First-principles data

hexagonal molybdenum disilicide, Ta_i defect, atoms exchanged with reservoirs of the pure elements / r2SCAN with HSE06 band edges (remark: an unsure finite-size correction; a lower state may be missing; the guest may have taken a host atom's site; not checked against measurements) / formation energy with Fermi level in mid gap 8.48 eV / most stable charge with Fermi level in mid gap 1 e